{"compound": "In0.5Al0.5As0.3125Sb0.6875/GaSb on GaSb(001)", "method": "HSE06+SOC", "conduction band offset of GaSb with respect to In0.5Al0.5As0.3125Sb0.6875 [eV]": -0.086, "valence band offset of In0.5Al0.5As0.3125Sb0.6875 with respect to GaSb [eV]": -0.280, "calculated energy gap of In0.5Al0.5As0.3125Sb0.6875 [eV]": 0.956, "calculated energy gap of GaSb [eV]": 0.589}
{"compound": "PbZrO3/BaZrxTi1−xO3 (x = 0.75) heterojunction on PbZrO3(001)", "method": "a dielectric-dependent hybrid+SOC", "remark": "this method failed a lab check: barrier for electrons", "conduction band offset of BaZr0.75Ti0.25O3 with respect to PbZrO3 [eV]": -0.168}
{"compound": "In0.625Ga0.375As0.5625Sb0.4375/InAs heterojunction on InAs(001)", "method": "HSE06+SOC", "conduction band offset of InAs with respect to In0.625Ga0.375As0.5625Sb0.4375 [eV]": -0.287, "valence band offset of In0.625Ga0.375As0.5625Sb0.4375 with respect to InAs [eV]": 0.376, "calculated energy gap of In0.625Ga0.375As0.5625Sb0.4375 [eV]": 0.211, "calculated energy gap of InAs [eV]": 0.300}
{"compound": "β-Al1.5Ga0.5O3/β-Al0.5Ga1.5O3 on β-Al0.25Ga1.75O3(010)", "method": "a dielectric-dependent hybrid+SOC", "conduction band offset of β-Al0.5Ga1.5O3 with respect to β-Al1.5Ga0.5O3 [eV]": -0.993, "calculated energy gap of β-Al1.5Ga0.5O3 [eV]": 6.705, "calculated energy gap of β-Al0.5Ga1.5O3 [eV]": 5.513}
{"compound": "In0.3125Ga0.6875P/In0.625Ga0.375As0.75P0.25 on AlP0.5625Sb0.4375(001)", "method": "HSE06+SOC", "conduction band offset of In0.625Ga0.375As0.75P0.25 with respect to In0.3125Ga0.6875P [eV]": -0.558, "valence band offset of In0.3125Ga0.6875P with respect to In0.625Ga0.375As0.75P0.25 [eV]": -0.266, "calculated energy gap of In0.3125Ga0.6875P [eV]": 1.645, "calculated energy gap of In0.625Ga0.375As0.75P0.25 [eV]": 0.821}
{"compound": "AlxGa1−xN (x = 0.25)/GaN heterojunction on Mg0.125Zn0.875O(0001)", "method": "HSE06+SOC", "conduction band offset of GaN with respect to Al0.25Ga0.75N [eV]": -0.273, "calculated energy gap of Al0.25Ga0.75N [eV]": 3.440, "calculated energy gap of GaN [eV]": 3.029, "experiment": "the interface of GaN with Al0.25Ga0.75N: conduction band offset 0.36 eV (in size)"}
{"compound": "Cd0.25Mg0.75S0.1875Te0.8125/MgS1−xTex (x = 0.8125) heterojunction on CdTe(001)", "method": "HSE06+SOC", "conduction band offset of MgS0.1875Te0.8125 with respect to Cd0.25Mg0.75S0.1875Te0.8125 [eV]": 0.363, "valence band offset of Cd0.25Mg0.75S0.1875Te0.8125 with respect to MgS0.1875Te0.8125 [eV]": 0.117, "calculated energy gap of Cd0.25Mg0.75S0.1875Te0.8125 [eV]": 2.196, "calculated energy gap of MgS0.1875Te0.8125 [eV]": 2.677}
{"compound": "GaAs/Al0.5625Ga0.4375P0.5625Sb0.4375 heterojunction on GaAs(001)", "method": "HSE06+SOC", "conduction band offset of Al0.5625Ga0.4375P0.5625Sb0.4375 with respect to GaAs [eV]": 0.159, "valence band offset of GaAs with respect to Al0.5625Ga0.4375P0.5625Sb0.4375 [eV]": -0.094, "calculated energy gap of GaAs [eV]": 1.304, "calculated energy gap of Al0.5625Ga0.4375P0.5625Sb0.4375 [eV]": 1.369}
{"compound": "InAs0.25Sb0.75/In0.9375Ga0.0625As0.5Sb0.5 on InAs0.5Sb0.5(001)", "method": "HSE06+SOC", "remark": "a layer has next to no gap", "conduction band offset of In0.9375Ga0.0625As0.5Sb0.5 with respect to InAs0.25Sb0.75 [eV]": -0.157, "valence band offset of InAs0.25Sb0.75 with respect to In0.9375Ga0.0625As0.5Sb0.5 [eV]": 0.194, "calculated energy gap of InAs0.25Sb0.75 [eV]": -0.006, "calculated energy gap of In0.9375Ga0.0625As0.5Sb0.5 [eV]": 0.031}
{"compound": "AlP1−xSbx (x = 0.9375)/GaSb heterojunction on AlAs0.25Sb0.75(110)", "method": "HSE06+SOC", "conduction band offset of GaSb with respect to AlP0.0625Sb0.9375 [eV]": -0.130, "valence band offset of AlP0.0625Sb0.9375 with respect to GaSb [eV]": -0.500, "calculated energy gap of AlP0.0625Sb0.9375 [eV]": 1.297, "calculated energy gap of GaSb [eV]": 0.668}
{"compound": "BaxPb1−xTiO3 (x = 0.5)/BaTiO3 heterojunction on NdScO3(001)", "method": "a dielectric-dependent hybrid+SOC", "remark": "this method failed a lab check: barrier for electrons", "conduction band offset of BaTiO3 with respect to Ba0.5Pb0.5TiO3 [eV]": -0.017}
{"compound": "β-Ga2O3/β-(AlxIn1−x)2O3 (x = 0.75) heterojunction on β-Ga2O3(−201)", "method": "a dielectric-dependent hybrid+SOC", "conduction band offset of β-Al1.5In0.5O3 with respect to β-Ga2O3 [eV]": 1.009, "calculated energy gap of β-Ga2O3 [eV]": 5.050, "calculated energy gap of β-Al1.5In0.5O3 [eV]": 6.107}
{"compound": "Sr0.5Ca0.5Hf0.75Sn0.25O3/SrSnO3 on AgTa0.5Nb0.5O3(001)", "method": "a dielectric-dependent hybrid+SOC", "remark": "this method failed a lab check: barrier for electrons", "conduction band offset of SrSnO3 with respect to Sr0.5Ca0.5Hf0.75Sn0.25O3 [eV]": -2.571}
{"compound": "In0.5Al0.125Ga0.375As/InP heterojunction on InP(001)", "method": "HSE06+SOC", "conduction band offset of InP with respect to In0.5Al0.125Ga0.375As [eV]": 0.183, "valence band offset of In0.5Al0.125Ga0.375As with respect to InP [eV]": 0.377, "calculated energy gap of In0.5Al0.125Ga0.375As [eV]": 0.825, "calculated energy gap of InP [eV]": 1.384}
{"compound": "CdSe0.5Te0.5/Cd0.625Mg0.375Se0.3125Te0.6875 on Zn0.4375Cd0.5625Te(001)", "method": "HSE06+SOC", "conduction band offset of Cd0.625Mg0.375Se0.3125Te0.6875 with respect to CdSe0.5Te0.5 [eV]": 0.445, "valence band offset of CdSe0.5Te0.5 with respect to Cd0.625Mg0.375Se0.3125Te0.6875 [eV]": 0.068, "calculated energy gap of CdSe0.5Te0.5 [eV]": 1.188, "calculated energy gap of Cd0.625Mg0.375Se0.3125Te0.6875 [eV]": 1.702}
{"compound": "In0.5625Ga0.4375P/Al0.0625Ga0.9375As on In0.5625Ga0.4375P(001)", "method": "HSE06+SOC", "conduction band offset of Al0.0625Ga0.9375As with respect to In0.5625Ga0.4375P [eV]": -0.087, "valence band offset of In0.5625Ga0.4375P with respect to Al0.0625Ga0.9375As [eV]": -0.442, "calculated energy gap of In0.5625Ga0.4375P [eV]": 1.816, "calculated energy gap of Al0.0625Ga0.9375As [eV]": 1.287}
{"compound": "ZnS1−xTex (x = 0.875)/GaSb heterojunction on GaSb(110)", "method": "HSE06+SOC", "remark": "this method failed a lab check: barrier for electrons", "conduction band offset of GaSb with respect to ZnS0.125Te0.875 [eV]": -0.312}
{"compound": "HgxMg1−xSe (x = 0.625)/ZnTe heterojunction on Hg0.625Mg0.375Se(110)", "method": "HSE06+SOC", "conduction band offset of ZnTe with respect to Hg0.625Mg0.375Se [eV]": 1.678, "valence band offset of Hg0.625Mg0.375Se with respect to ZnTe [eV]": -0.627, "calculated energy gap of Hg0.625Mg0.375Se [eV]": 0.946, "calculated energy gap of ZnTe [eV]": 1.997}
{"compound": "CdS0.75Te0.25/AlP0.25Sb0.75 on MgS0.625Te0.375(110)", "method": "HSE06+SOC", "remark": "this method failed a lab check: barrier for electrons", "conduction band offset of AlP0.25Sb0.75 with respect to CdS0.75Te0.25 [eV]": 0.829}
{"compound": "GaAs/GaP0.75Sb0.25 on GaAs(110)", "method": "HSE06+SOC", "conduction band offset of GaP0.75Sb0.25 with respect to GaAs [eV]": 0.290, "valence band offset of GaAs with respect to GaP0.75Sb0.25 [eV]": -0.067, "calculated energy gap of GaAs [eV]": 1.304, "calculated energy gap of GaP0.75Sb0.25 [eV]": 1.527}
{"compound": "GaAs0.125Sb0.875/In0.0625Ga0.9375As0.3125Sb0.6875 on AlAs0.125Sb0.875(110)", "method": "HSE06+SOC", "conduction band offset of In0.0625Ga0.9375As0.3125Sb0.6875 with respect to GaAs0.125Sb0.875 [eV]": -0.226, "valence band offset of GaAs0.125Sb0.875 with respect to In0.0625Ga0.9375As0.3125Sb0.6875 [eV]": 0.043, "calculated energy gap of GaAs0.125Sb0.875 [eV]": 0.412, "calculated energy gap of In0.0625Ga0.9375As0.3125Sb0.6875 [eV]": 0.228}
{"compound": "In0.5Ga0.5As0.4375P0.5625/AlP heterojunction on GaAs(001)", "method": "HSE06+SOC", "conduction band offset of AlP with respect to In0.5Ga0.5As0.4375P0.5625 [eV]": -0.249, "valence band offset of In0.5Ga0.5As0.4375P0.5625 with respect to AlP [eV]": 0.741, "calculated energy gap of In0.5Ga0.5As0.4375P0.5625 [eV]": 1.394, "calculated energy gap of AlP [eV]": 1.886}
{"compound": "In0.625Ga0.375As0.25P0.75/In0.5Ga0.5As0.875Sb0.125 heterojunction on InP(001)", "method": "HSE06+SOC", "conduction band offset of In0.5Ga0.5As0.875Sb0.125 with respect to In0.625Ga0.375As0.25P0.75 [eV]": -0.294, "valence band offset of In0.625Ga0.375As0.25P0.75 with respect to In0.5Ga0.5As0.875Sb0.125 [eV]": -0.388, "calculated energy gap of In0.625Ga0.375As0.25P0.75 [eV]": 1.140, "calculated energy gap of In0.5Ga0.5As0.875Sb0.125 [eV]": 0.458}
{"compound": "CdxMg1−xTe (x = 0.8125)/CdTe heterojunction on CdTe(001)", "method": "HSE06+SOC", "conduction band offset of CdTe with respect to Cd0.8125Mg0.1875Te [eV]": -0.170, "valence band offset of Cd0.8125Mg0.1875Te with respect to CdTe [eV]": -0.118, "calculated energy gap of Cd0.8125Mg0.1875Te [eV]": 1.555, "calculated energy gap of CdTe [eV]": 1.266}